optB88-vdW gives Ag5AuZn4 [C2] (remark: doubtful: it includes the strain energy of another functional's geometry) an Au3Zn2–Ag3Zn2 mixing energy (Immm endmembers as reference) of -8.883 meV per atom.